Formula	Case	Method	Remark	Result
Si(110):H with one H on every atop site	band of the bend of SiH bonded to three Si (24 modes per cell), 1.3 nm² cell	r²SCAN+rVV10	-	intensity-weighted average harmonic wavenumber 629 1/cm; harmonic frequency ω of the deuterated analog (D for H) 461 1/cm
α-cristobalite SiO2(101) with 4.9 single silanols per nm²	band of the Si-O stretch of OH bonded to Hf and Si (mixed with the motion of the slab's own bonds; one mode per cell) at the reacting site before the step O-HfCl3* + NH3 → O-HfCl2(NH2)* + HCl (earlier: HfCl4 binds at O-H and loses Cl as HCl), 1.6 nm² cell	rev-vdW-DF2	such values missed their lab check in r2SCAN+rVV10; less sure, as it couples to atoms that were held	harmonic normal-mode frequency 800 1/cm